Calculated properties

HfSnSe4 in P-1, P-1 order with 58% unlike pairs by r2SCAN+D3(BJ) => density 6.430 g/cm³, mean distance to the nearest neighbour 2.670 Å, lattice constant a 8.545 Å, lattice constant b 8.606 Å, lattice constant c 10.06 Å